First-principles data

compound	space group	functional	result
Cu1 Si2 V2	#127	r2SCAN+rVV10	average volume per atom 12.7 Å³/atom
Hf1 Li2 S1 Se2	#12	r²SCAN	mass per unit volume 5.072 g/cm^3; average nearest-neighbour interatomic distance 2.523 angstrom; a-axis length 20.65 angstrom; lattice parameter b 3.732 angstrom; lattice constant c 6.513 angstrom; lattice angle β of the conventional cell 93.97 degrees